Calculated properties

| formula | space group | case | theory | remark | result | expt. |
|---|---|---|---|---|---|---|
| Pt₆Ni₂Al intermetallic | C2/m | - | DFT-PBEsol | - | formation energy -0.33 eV/atom | - |
| Ni₃CuAl₄ intermetallic | Pmmm | - | rev-vdW-DF2 | - | density of states within about 0.4 eV of the Fermi level 0.332 states/eV per atom | - |
| 1T-NbSe₂ | - | zirconium substituting for niobium (Zr_Nb), x_Zr = 25% | r2SCAN+rVV10 | - | density of states within about 0.4 eV of the Fermi level 0.526 states/eV per atom | - |
| La₄Pt₃Cu intermetallic | Pmm2 | palladium substituting for platinum (Pd_Pt) (site 3 of 3), substitution level 1/12 | WC | doubtful: it includes the strain energy of another functional's geometry | substitution energy 0.67 eV | - |
| cesium sodium mercury telluride CsNaHgTe₂ | C2/m | neutral cesium vacancy defect (Vac_Cs), 30-atom host supercell | DFT-r2SCAN | - | net spin moment of the cell 0.977 μB; largest spin moment on one atom 0.082 μB | - |
| lead tin selenide Pb₂SnSe₃ | Cmmm | (100) face, film thickness 9.1 Å | HISS | - | electron affinity 3.57 eV | - |
| nickel aluminum germanide Ni₅Al₂Ge | C2/m | - | DFT-r2SCAN | doubtful: the average over energy may be far from the value at the Fermi level itself, and can even change the other way | density of states within about 0.4 eV of the Fermi level 0.547 states/eV per atom | - |
| AgNCO | P21/m | Pb substituting for Ag, 1 in 8 | vdW-DF-cx | - | net spin moment of the cell 1 μB; largest spin moment on one atom 0.452 μB | - |
| calcium indium oxide Ca₄In₂O | I4₁/amd | (110) face, film thickness 8.6 Å | BEEF-vdW | - | density of states within about 0.2 eV of the Fermi level 0.514 states/eV per atom | - |
| Ge1 Ni3 Pd2 Si3 | Amm2 | neutral nickel vacancy defect (Vac_Ni) (site 2 of 2), 36-atom host supercell | DFT-HSE06 | - | density of states within about 0.4 eV of the Fermi level 0.266 states/eV per atom | - |
| ordered PuSb₀.₇₅P₀.₂₅ | Pm3̄m | - | HSE12s | doubtful: it includes the strain energy of another functional's geometry | energy of mixing from PuSb and PuP in the Fm-3m structure -276.9 meV/atom | - |
| ordered Ni₅AlSe₁.₅S₀.₅ | Amm2 | - | r2SCAN+rVV10 | - | formation energy -0.46 eV/atom | - |
| lanthanum rhodium phosphide LaRh₂P₂ | I4/mmm | - | optB88-vdW | doubtful: it includes the strain energy of another functional's geometry | formation energy -1.10 eV/atom | - |
| ZrRuFeSn intermetallic | F4̄3m | (110) face, film thickness 6.7 Å | DFT-HSE06 | - | theoretical band gap 0.00 eV | - |
| manganese arsenide Mn₂As | F4̄3m | (110) face, film thickness 9.7 Å | DFT (LDA) | doubtful | net magnetic moment 0.30 μB/atom | - |
| radium scandium copper oxide Ra₂ScCuO₄ | P4/mmm | tin substituting for scandium (Sn_Sc), substitution level 1/4 | DFT-r2SCAN | - | largest spin moment on one atom 0.022 μB | - |
| ordered Ta₁.₆Nb₀.₄C | P1̄ | neutral antisite tantalum on the niobium sublattice (Ta_Nb), 30-atom host supercell | DFT-HSE06 | - | density of states within about 0.4 eV of the Fermi level 0.218 states/eV per atom | - |
| yttrium niobium selenide YNbSe₄ | I4₁/a | - | vdW-DF | - | formation energy -1.12 eV/atom | - |
| Ca2MoO5 | C2 | Na substituting for Ca, 1 in 8 | SCAN+rVV10 | doubtful | theoretical widest gap near the Fermi level 1.810 eV | - |
| Y4ScAg5 | P4/mmm | (101) surface, 10.3 Å film | DFT-PBEsol | - | work function 3.57 eV | - |
| AgP2VS6 | - | Zn substituting for P in a sheet, 1 in 4 | r2SCAN+D3(BJ)-ATM | not the ground state | substitution energy 1.51 eV | - |
| chalcopyrite CdSnAs₂ | I4̄2d | - | DFT-HSE06 | - | theoretical widest gap near the Fermi level 0.233 eV; theoretical gap between filled and empty levels 0.233 eV | band gap = 0.26 eV (chalcopyrite) |
| α-Co₂Si | - | - | MS0 | - | density of states within about 0.4 eV of the Fermi level 0.509 states/eV per atom; spin polarisation near the Fermi level 27.66 %; largest spin moment on one atom 0.926 μB | - |
| Cd4HgS2Se3 | Cm | - | DFT-PBEsol | - | volume 27.0 Å³/atom | - |